Calculated properties

Task: estimate the r2SCAN+rVV10 result for HgC4N2H4Cl2 (space group C2/m).
Answer: compression modulus 21 GPa

Task: estimate the r2SCAN+rVV10 result for C4H7ClN2Na2O4S (space group Imma).
Answer: compression modulus 27 GPa